First-principles data

## BaPbW2O8 (I-4)
LDA results
hole mass (harmonic mean over directions): 2.189 m_e
shear modulus (Hill average): 25.33 GPa
Young's modulus (Hill average): 68.60 GPa
highest zone-centre vibration of the computed cell: 918.5 cm⁻¹
energy of mixing from PbWO4 and BaWO4 in the I41/a structure: 6.339 meV/atom
Poisson's ratio (Hill average): 0.354

## cubic titanium orthosilicate (TiSiO₄) (F4̄3m, No. 216)
PBE results
remark: doubtful
hole mass (harmonic mean over directions): 1.647 m_e

## tetragonal ordered Ga₀.₂₅Al₀.₇₅N (I4̄2m, No. 121), (100) plane strained biaxially by -4.5%
GLLB-SC results
remark: doubtful
hole mass (harmonic mean over directions): 0.573 m_e

## InAl3Sb4 (R3m)
LDA results
hole mass (harmonic mean over directions): 0.142 m_e

## α-quartz SiO2 (P3221)
SCAN results
remark: doubtful
hole mass (harmonic mean over directions): 3.247 m_e

## wurtzite beryllium selenide (P6₃mc, No. 186)
r2SCAN results
hole mass (harmonic mean over directions): 0.457 m_e

## SiC (P3m1)
mBJ results
hole mass (harmonic mean over directions): 0.572 m_e
experiment: SiC (4H, P63mc): hole mass = 1 m_e (300 K)

## MgGeN2 (R-3m)
PBE+rVV10L+U results
hole mass (harmonic mean over directions): 0.711 m_e

## chalcopyrite lithium gallium telluride
optB88-vdW results
hole mass (harmonic mean over directions): 0.316 m_e

## rhombohedral RbBiS₂ (R3̄m, No. 166)
LDA results
hole mass (harmonic mean over directions): 0.753 m_e

## zinc-blende boron arsenide, (111) plane strained biaxially by +1.2%
PBEsol results
hole mass (harmonic mean over directions): 0.230 m_e
energy relative to the unstrained cell: 4.071 meV/atom
mean in-plane stress, positive in tension: 4.247 GPa

## rhombohedral ordered Sc₀.₅In₀.₅N (R3̄m, No. 166), applied [0001]–[11̄00] shear of +5.4%
PBE results
remark: doubtful
hole mass (harmonic mean over directions): 0.415 m_e

## NaCl-type strontium sulphide, (001) plane strained biaxially by -1.5%
PBE results
hole mass (harmonic mean over directions): 0.512 m_e

## rhombohedral NaTaN₂ (R3̄m, No. 166), -2.4% (112̄0) biaxial strain, out-of-plane dimension fixed
r2SCAN results
hole mass (harmonic mean over directions): 0.360 m_e
energy relative to the unstrained cell: 16.96 meV/atom
mean in-plane stress, positive in tension: -9.905 GPa

## zinc-blende aluminium phosphide, (001) plane strained biaxially by -0.5%
PBE results
hole mass (harmonic mean over directions): 0.354 m_e

## zinc-blende aluminum arsenide (F4̄3m, No. 216), ε_[001] = -0.5%, uniaxial
PBEsol results
hole mass (harmonic mean over directions): 0.229 m_e
shear modulus (Hill average): 39.60 GPa
Young's modulus (Hill average): 100.6 GPa
energy relative to the unstrained cell: 0.134 meV/atom
uniaxial stress, positive in tension: -0.358 GPa
experiment: unstrained AlAs (F-43m): shear modulus = 44 GPa, Young's modulus = 116 GPa

## trigonal SrAlSiH (P3m1, No. 156)
PBEsol results
hole mass (harmonic mean over directions): 0.499 m_e
shear modulus (Hill average): 43.29 GPa
Young's modulus (Hill average): 102.7 GPa
elastic constant C11: 151.7 GPa
elastic constant C12: 42.33 GPa

## marcasite-type RuAs2 (Pnnm)
PBEsol results
hole mass (harmonic mean over directions): 0.280 m_e
shear modulus (Hill average): 114.8 GPa
Young's modulus (Hill average): 281.0 GPa
Poisson's ratio (Hill average): 0.224
longitudinal speed of sound in a polycrystal: 6.207 km/s

## tetragonal TiSiC₂ (P4̄m2, No. 115), +2% (110) biaxial strain, out-of-plane dimension fixed
PBEsol results
hole mass (harmonic mean over directions): 1.215 m_e
energy relative to the unstrained cell: 11.04 meV/atom
mean in-plane stress, positive in tension: 7.559 GPa

## cubic ordered Ba₀.₂₅Sr₀.₇₅S (Pm3̄m, No. 221)
LDA results
hole mass (harmonic mean over directions): 0.522 m_e

## GaAlBP3 (P3m1)
PBEsol results
hole mass (harmonic mean over directions): 0.274 m_e
shear modulus (Hill average): 60.15 GPa
Young's modulus (Hill average): 150.1 GPa
elastic constant C11: 174.0 GPa
elastic constant C12: 51.90 GPa

## rhombohedral ordered Ge₀.₅Si₀.₅C (R3m, No. 160), +2.4% (0001) biaxial strain, out-of-plane dimension fixed
PBEsol results
hole mass (harmonic mean over directions): 0.367 m_e
energy relative to the unstrained cell: 19.27 meV/atom
mean in-plane stress, positive in tension: 10.71 GPa

## zinc-blende boron phosphide, (111) plane strained biaxially by -4.5%
PBEsol+D3(BJ) results
hole mass (harmonic mean over directions): 0.280 m_e
energy relative to the unstrained cell: 74.43 meV/atom
mean in-plane stress, positive in tension: -25.28 GPa

## Al3P2As (P3m1)
LDA results
hole mass (harmonic mean over directions): 0.308 m_e

## CaBe2As2 (P-3m1)
PBEsol results
hole mass (harmonic mean over directions): 0.214 m_e

## tetragonal Al₃SbAs₂ (I4̄m2, No. 119)
PBEsol results
hole mass (harmonic mean over directions): 0.205 m_e
shear modulus (Hill average): 34.93 GPa
Young's modulus (Hill average): 88.86 GPa
elastic constant C11: 119.0 GPa
elastic constant C12: 27.54 GPa

## tetragonal ordered Ga₀.₂₅Al₀.₇₅As (P4̄m2, No. 115)
LDA results
hole mass (harmonic mean over directions): 0.198 m_e

## trigonal lanthanum yttrium oxide (LaYO₃) (P3m1, No. 156), pressure: 1.5 GPa
PBE results
hole mass (harmonic mean over directions): 1.113 m_e

## ScInGaN3 (P3m1)
r2SCAN results
hole mass (harmonic mean over directions): 0.667 m_e

## rock-salt lead(II) selenide, ε_[001] = +3.6%, uniaxial
PBE results
hole mass (harmonic mean over directions): 0.135 m_e
energy relative to the unstrained cell: 11.47 meV/atom
uniaxial stress, positive in tension: 3.227 GPa
experiment: unstrained PbSe (halite, Fm-3m): hole mass = 0.34 m_e

## NaCl-type barium sulphide
GLLB-SC results
hole mass (harmonic mean over directions): 0.660 m_e

## cubic cadmium(II) fluoride
LDA results
hole mass (harmonic mean over directions): 2.739 m_e